crystal & space group & case & method & surface energy σ [J/m²] \\
\hline
hexagonal GePd2(10-10) surface & No. 189 & 11.6 Å film & DFT (PBEsol) & 1.57 \\
orthorhombic P2W(010) surface & - & 16.7 Å film & DFT (PBE) & 1.44 \\